wurtzite zinc oxide, Mn replacing Zn, charge state +1, 4 unpaired electrons, free-carrier scattering neglected, defect concentration 1 × 10²⁰ cm⁻³ / HSE06 (partly with r²SCAN force constants) + T-matrix and Boltzmann transport (remark: the same calculation in r2SCAN missed its lab check on dopants that give free carriers; the defect's scattering is probably a little low; leaves out scattering by the defect's spin or reorientation; from a small supercell, whose images affect the defect strongly) / κ_L (⊥ c, 300 K) 37.7 W/m-K / κ_ph(300 K) along c 39.7 W/m-K
non-crystalline In–Ga–Zn oxide with [In]:[Ga]:[Zn] = 2:1:3, Zn atom (bonded to 4 O at 1.95 to 2.04 Å), sample 6, generated by quenching, no defect introduced / DFT (r2SCAN) (remark: such values missed their lab check; a learned potential made the glass) / electric quadrupole interaction constant C_Q(⁶⁷Zn) 19.8 MHz / electric-field-gradient (EFG) asymmetry η 0.54
bare p(2×2) buckled-dimer (100) surface of silicon modified by adding 6.8 HBr per square nanometer, recoil ejection of Br from the surface, kick along the outward normal to the Br atom, which has 1 Br-Si bond to the surface and is outermost, 1.18 nm² cell at 0 K, one trajectory after a recoil of 4.076 eV, the departing fragment being the kicked atoms with any ligands that hung on them, less any that have broken away / r²SCAN molecular dynamics (remark: may be off, as the trajectory didn't conserve energy well) / magnetic moment within the departing fragment's atomic spheres at 583.79 fs 0.08 μ_B / magnetic moment within the departing fragment's atomic spheres at 823.59 fs 0.08 μ_B
monoclinic (P21/c) ZrO2 with Y on 6.25% of the cation sites and V on 6.25% of the cation sites, stress-free, one quasi-random Zr28Y2V2O64 cell / HSE06 on r²SCAN+rVV10 geometries (remark: not checked against measurements) / calculated energy gap (counting any defect levels) 3.33 eV
gaseous Me2CO, name: acetone / binary-encounter-Bethe (BEB) theory on G0W0 levels//ωB97X-D3(BJ) (remark: not checked against measurements) / 10 eV total electron ionisation (EI) cross-section 0.00398 Å² / 12 eV total electron ionisation (EI) cross-section 0.181 Å² / 15 eV total electron ionisation (EI) cross-section 0.687 Å² / 20 eV total electron ionisation (EI) cross-section 2.61 Å² / 30 eV total electron ionisation (EI) cross-section 5.74 Å² / 50 eV total electron ionisation (EI) cross-section 8.55 Å²
HfZrO4 (Pc), F on O's site next to La on Hf's site, an ordered alloy, in its lowest form at each charge / DD-r²SCAN (remark: not checked against measurements) / relaxation volume (charge state -2, electron reservoir at the VBM) 18.3 Å³ / ΔV_rel (q = -2, E_F = E_C) 14.0 Å³ / change in formation energy per unit tensile biaxial strain in the (001) plane for charge state -2 with the Fermi level at the valence band maximum -247 meV/% / strain derivative of the defect formation energy under uniaxial tension along [100], charge state -2, Fermi level at the VBM -42 meV/%
a-SiO2 with free OH at 1.4 per nm², reaction Si(tfac)4* + 4 H* (on O) → Si vacancy holding 4 H + Si(tfac)4(g) (tfac = trifluoroacetylacetonate) at a top Si atom (originally bonded to 4 O), 1.45 nm^2 surface supercell / ωB97M-V//r²SCAN+rVV10 (remark: not checked against measurements; a state may be metastable; another Si also takes a fifth neighbour, which the equation doesn't show; crowded by its periodic images; one patch of a glass that a learned potential made; the site is in a strained three-membered ring; the surface is metastable, as it has a lower form) / energy cost of releasing the etch product from the surface into the gas phase 2.45 eV
NbN(100) slab, initially bare, with H surface coverage of 1.3 atoms per square nanometre, reaction 1/2 H2(g) → H(surface), 0.78 nm^2 surface supercell / rev-vdW-DF2//r²SCAN+rVV10 (remark: not checked against measurements) / coverage-averaged reaction energy, 0 → this coverage 0.05 eV
beta-silicon nitride, P–Ti defect pair (P_Si–Ti_Si), charge 0, spin 1/2, about C1 symmetry, nucleus: Si with 4 N at 1.73 to 1.74 Å, 4.59 Å from the atom with the most spin / DD-PBE0 on HSE06 geometries / site spin magnetisation (Voronoi-cell integration) 0.003 electrons
baddeleyite-type hafnia, Ti–H defect pair (Ti_Hf–H_i), spin state with total moment 1 μB for defect charge 0 and 0 μB for defect charge -1, metastable form of the defect at charge 0 / hybrid DFT (HSE06) (remark: one charge is never the lowest (negative U); a lower electronic state was found; one vibration describes it poorly; the host also self-traps holes; such barriers missed their lab check, and real ones can be far lower) / classical barrier for hole capture at charge state -1 (configuration-coordinate diagram) 0.55 eV / Marcus barrier for hole capture in charge state -1 0.22 eV
rock-salt magnesium oxide, C replacing Mg, charge state -2, 2 unpaired electrons, off-site C resembling a vacancy-interstitial pair / HSE06 (partly with r²SCAN force constants) + T-matrix (remark: not checked against measurements; the defect's scattering is probably a little low; a charged defect's resonance can depend on the cell's size; leaves out scattering by the defect's spin or reorientation) / lowest frequency of resonant phonon scattering, identified from phase shifts, sharp or broad 3.4 THz
a-Si2N2O slab carrying 1.7 NH2, 3.4 OH and 3.4 NH per nm² of surface, etch step (*O)SiF3 + HF(g) + HF(g) → *OH + HF(g) + SiF4(g) (HF breaking the last Si-O back bond, with a second HF as the proton's relay; once the site has reacted with 2 HF; the site also has a dative bond to *NH2), Si site (starting bonds F 1.64, F 1.64, F 1.67, N 1.75, O 1.77 Å) whose 1.77 Å bond is broken, cell area 1.18 nm² / RPBE//r²SCAN+rVV10 (remark: r2SCAN+rVV10 missed its lab check on barriers; a higher saddle may lie on the way; its edge-sharing tetrahedra may be unusually reactive; one patch of a glass that a learned potential made; one site of one small amorphous model; the reference surface relaxed to a lower form; the relay never takes the proton; the surface is metastable, as it has a lower form) / saddle-point energy relative to the separated-reactant asymptote 1.20 eV
SiHCl3* → SiCl3* + H* on Ru/Si-terminated RuSi(110) (CsCl-type) with 14.4 Si per nm² already adsorbed, cell cross-section 0.97 nm^2 / optB88-vdW//rev-vdW-DF2 (remark: the same calculation in rev-vdW-DF2 missed its lab check on clean surfaces' barriers; the surface itself rearranges) / transition-state energy relative to the separately adsorbed products 1.46 eV
beta-gallium(III) oxide (C2/m), Pd replacing Ga, octahedral Ga position, defect charge +1, N_defect = 1 x 10^20 cm^-3, carrier scattering of phonons omitted / r²SCAN + T-matrix and Boltzmann transport (remark: this method missed its lab check on dopants that give free carriers; the defect's scattering is probably a little low) / mean phonon-defect scattering rate at 1.5 THz (force-constant perturbation only) 0.55 ns⁻¹ / mean phonon-defect scattering rate at 2 THz (force-constant perturbation only) 2.1 ns⁻¹ / mean phonon-defect scattering rate at 3 THz (force-constant perturbation only) 8.8 ns⁻¹ / mean phonon-defect scattering rate at 4 THz (force-constant perturbation only) 32 ns⁻¹ / mean phonon-defect scattering rate at 6 THz (force-constant perturbation only) 50 ns⁻¹
gaseous SH(NMe2), name: (dimethylamido)hydridosulfur / binary-encounter-Bethe (BEB) theory on G0W0 levels//ωB97X-D3(BJ) (remark: not checked against measurements) / electron ionization (EI) cross-section peak energy 70 eV
Ir(acac)(CO)2 adsorbed on Ir(111) precovered with 5.6 NH per nm², 1.61 nm² cell, acac: acetylacetonate / optB88-vdW//rev-vdW-DF2 (remark: the same calculation in rev-vdW-DF2 missed its lab check on clean surfaces; the layer has a lower arrangement that the search missed; the search may have missed a lower arrangement of the layer) / adsorption energy ΔE_ads (exothermic negative) -2.46 eV
wurtzite-structure ZnO with 25% of its cation sites occupied by Ca, (0001) monodomain film, in-plane biaxial strain +3%, a single quasi-random Zn36Ca12O48 configuration / DFT-LDA (remark: not checked against measurements) / second-order elastic constant C11 179 GPa / second-order elastic constant C12 113 GPa / second-order elastic constant C13 99 GPa / second-order elastic constant C33 124 GPa / second-order elastic constant C44 44 GPa
gaseous GeH2(iBu), name: dihydrido(isobutyl)germanium / binary-encounter-Bethe (BEB) theory on G0W0 levels//ωB97X-D3(BJ) (remark: not checked against measurements) / 70 eV total electron ionisation (EI) cross-section 16.5 Å² / 100 eV total electron ionisation (EI) cross-section 15.7 Å² / 200 eV total electron ionisation (EI) cross-section 12.0 Å² / 500 eV total electron ionisation (EI) cross-section 6.85 Å² / 1000 eV total electron ionisation (EI) cross-section 4.10 Å²
θ-aluminum oxide (C2/m), F–F defect pair (F_O–F_O), charge +1, spin 1/2, on the O site with 3 Al at a mean 1.83 Å and the O site with 3 Al at a mean 1.79 Å, about C1 symmetry, nucleus: Al with 3 O at 1.75 to 1.80 Å and 1 F at 1.98 Å, 2.71 Å from the atom with the most spin / hybrid DFT (HSE06) (remark: this charge is never the stable one) / quadrupole coupling constant C_Q(²⁷Al) 17.7 MHz / EFG asymmetry (V_xx − V_yy)/V_zz 0.41 / site spin magnetisation (Voronoi-cell integration) 0.237 electrons / local s-channel spin population (PAW-sphere projection) 0.039 electrons / p-orbital spin population in the atom's PAW sphere 0.048 electrons / d-orbital spin population in the atom's PAW sphere 0.018 electrons
short-circuited Cr(001)/PbZr0.5Ti0.5O3(001)/Cr(001) capacitor with a tetragonal P4mm film, 16 cation planes thick, ending in (Zr,Ti)O2 below and PbO above, ordered alloy, bcc Cr strained to fit the film, abrupt single-domain model, at the bottom electrode / LDA on r²SCAN+rVV10 geometries (remark: the same calculation in r2SCAN+rVV10 missed its lab check; sensitive to spin; a band edge may be pinned at the Fermi level; carriers spilled into the film in r2SCAN+rVV10, so barriers and fields reflect a pinned band edge, not the interface; electrons in the film probably pin an interface's barrier; includes any change in the interface's bonding) / Φ_n(P away from electrode) − Φ_n(P toward electrode) 0.43 eV
P on Si's site near the interface of nitrided SiO2 on the polar faces of 4H-SiC, 4H-SiC (0001) Si-face/SiO2 after nitridation, interface 1, 0.7 Å into the 4H-SiC / HISS (remark: one site in one model; shallow levels aren't counted) / charge state stable throughout the bandgap of 4H-SiC 1 e
amorphous In-Ga-Zn oxide (In:Ga:Zn = 3:2:1), In atom (bonded to 6 O; 2.65 Å from the defect) at an O vacancy (charge +2; the missing O was bonded to 1 In, 1 Ga and 2 Zn; nearest metals Ga at 2.3 Å, Zn at 2.3 Å, Zn at 2.5 Å, In at 2.6 Å and Zn at 3.1 Å) / DFT (r2SCAN) (remark: not checked against measurements; a learned potential made the glass; without the cell's charged background, about 0.2 eV higher per unit of positive charge; with the core hole its sign may differ) / In 1s binding energy shift in the initial-state approximation, relative to the In mean in the pristine film 0.34 eV / initial-state contribution to the In 1s binding energy shift, referenced to the same atom with no defect present 0.35 eV
the gas-phase reaction Hf(MeCp)2(CH3)2 + SiH(NH2)3 → HfH(MeCp)2(CH3) + Si(CH3)(NH2)3, second reactant: a molecular model of a hydride on nitride; surface modeled: silicon nitride / transition-state theory with Eckart tunneling on r²SCAN-D4//ωB97X-D3(BJ) (remark: not checked against measurements) / log10 of the high-pressure-limit rate constant (cm³ molecule⁻¹ s⁻¹) at 100 °C -27.7 / log10 of the high-pressure-limit rate constant (cm³ molecule⁻¹ s⁻¹) at 200 °C -25.6 / log10 of the high-pressure-limit rate constant (cm³ molecule⁻¹ s⁻¹) at 300 °C -24.2 / log10 of the high-pressure-limit rate constant (cm³ molecule⁻¹ s⁻¹) at 400 °C -23.2
SiCl3F adsorbed on Ni/Si-terminated NiSi(010) (axes b < a < c) / detailed balance with unit sticking on optB88-vdW//rev-vdW-DF2 (remark: the same calculation in rev-vdW-DF2 missed its lab check on binding energies) / log10(k_des/s⁻¹) at 200 °C 11.5 / log10(k_des/s⁻¹) at 300 °C 12.2 / log10(k_des/s⁻¹) at 400 °C 12.7
Sn at the Mo(110)/Si-terminated 3C-SiC(111) coincidence interface, on the most open Mo position, 1 solute per 0.84 nm², 6:5 surface-cell ratio, 19.5° in-plane rotation, SiC under 2.3% and 0.2% strain / DFT (r2SCAN) (remark: not checked against measurements; an idealized interface, with no sites tried inside the SiC) / energy change on moving the solute from a substitutional site in bulk Mo to the segregation site 0.39 eV
O at the Σ75 (3 -4 0)/(2 -11 10) 52.2° asymmetric GB in CsCl-type NiAl, lowest arrangement found, 4.88 solute atoms per nm² / DFT (r2SCAN) (remark: not checked against measurements; the solute changed the boundary's structure; counted from an added atom in the bulk, though it's lower there on a host's site; a lower structure may exist) / segregation energy from an interstitial site in bulk NiAl (negative if bound) (mean per solute atom) -3.08 eV
clean (111) surface of rhodium, surface Rh atom (bonded to 9 Rh, and to 2 C of the adsorbate; 0.2 Å above the adsorbate-free surface's top heavy atom) beside intact adsorbed CpH, 1.01 nm⁻² coverage / PBEsol ΔSCF on r²SCAN+rVV10 geometries (remark: its lab check passed, but had no case like this) / Rh 3d5/2 core-level binding energy relative to E_F (calibrated against one experimental peak) 307.15 eV / Rh 3d5/2 relative binding energy (substrate line set to zero) -0.07 eV
dinickel silicide (Pnma), Al replacing Ni, lowest-energy inequivalent site, rich limits bounded by the elemental phases or spontaneous vacancy formation, competing compounds not considered / PBEsol on r²SCAN geometries (remark: not checked against measurements) / dissolution energy of Al from bulk Al (Ni-rich) 0.85 eV / dissolution energy of Al from bulk Al (Si-rich) -0.09 eV
TiN(111) with a complete NH monolayer at the would-be N positions, N atom (in C8H24N4Ta; bonded to 2 C and Ta; accepting an H bond from N; one of 4 alike) of the adsorbed product of the step N-H* + Ta(NMe2)5 → N-Ta(NMe2)4* + HNMe2, 1.08 nm⁻² coverage / r²SCAN on r²SCAN+rVV10 geometries (remark: an idealized termination; the product may have lower forms; the hole is probably overscreened in this small cell) / atoms-in-molecules (AIM) charge on N with the core vacancy present and its charge counted -1.18 e / screening electrons gained by the adsorbate with the core hole (Bader count, which overstates charge transfer) 0.50
non-crystalline GeS2, reaction S-S + CH3OH → S-OCH3 + H-S of one molecule with one S-S bond, at one 2.06 Å bond picked for a low product, with the attacked S bonded to 1 S and 1 Ge, and the leaving S to 1 S and 1 Ge at an angle of 95° to the bond / PBE0-D3(BJ) on r²SCAN+rVV10 geometries (remark: the same calculation in r2SCAN+rVV10 missed its lab check on reaction energies; a learned potential made the glass) / reaction energy relative to the gas-phase molecule and the pristine glass (negative = exothermic) 0.56 eV
amorphous ternary oxide containing indium and zinc in a mole ratio of 5 to 1, In atom (bonded to 5 O; 2.20 Å from the defect) at an O vacancy holding one H (charge +1; as H on metal; the missing O was bonded to 4 In; nearest metals In at 2.1 Å, In at 2.2 Å, In at 2.2 Å, In at 2.4 Å and In at 3.8 Å) / HSE06 on r²SCAN geometries (remark: such values missed their lab check, which had only other elements; a learned potential made the glass; includes a lasting rearrangement of the glass) / QCC C_Q for In-115 222 MHz
Cl on N's site beside a vacancy of N in free-standing monolayer h-BN / hybrid DFT (HSE06) (remark: a lower bound, as the guest's own compounds aren't counted; not checked against measurements) / neutral-state formation energy, B-rich, relative to Cl2 gas for Cl 5.25 eV / neutral-state formation energy, N-rich, relative to Cl2 gas for Cl 10.59 eV